Simulation summary

r2SCAN gives cesium hexafluoroaurate [P3m1, no. 156] a V/N of 21.4 Å³/atom.
r2SCAN predicts that an interstitial hydrogen atom in TbNi₂GeP [I4mm, no. 107] (remark: 4f moments left out) has an Eb of one added H atom of -0.51 eV, a change in cell volume induced by one extra hydrogen atom of 2.7 Å3 and a change in total magnetization of the cell upon insertion of one H atom of 0.00 Bohr magnetons.